DFT results

Within r2SCAN with spin–orbit coupling, AuIn5S8 (F-43m) (remark: The undoped crystal's own electrons and holes change the coefficient by 10 μV/K or more up to 10²⁰ per cm³ at 300 K, up to 10²⁰ at 600 K and up to 10²¹ at 900 K, and the second set's often at heavier doping and lower temperature too. Those values, of which some even have their sign reversed, hang on the gap, and on giving electrons and holes the same relaxation time. r2SCAN usually makes a gap too narrow. HSE06 gives these bands a gap of 0.56 eV) is found to have an undoped Seebeck coefficient at 300 K of -104 μV/K, an undoped Seebeck coefficient at 600 K of -82 μV/K and an undoped Seebeck coefficient at 900 K of -79 μV/K.